Simulation summary

- SiH3SiH2 on F-precovered (12.3 F/nm²) Ru/Si-terminated CsCl-type RuSi(110), supercell area of 0.97 nm²: rev-vdW-DF2 (remark: the surface itself rearranges; the layer rearranges into a lower form than its reference; a pose with a barely broken bond is lower; an adsorbate has partly split; an adsorbed state may be short-lived; the layer has a lower arrangement that the search missed; may include a further rebuilding of the surface) minimum adsorbate–surface Si–Ru distance 2.43 angstrom, nearest-neighbor distance from adsorbate Si to surface Si 2.89 angstrom, minimum adsorbate–surface H–Ru distance 1.74 angstrom, longest Si–H bond in the adsorbed species 1.69 angstrom, intra-adsorbate Si–Si bond length 2.84 angstrom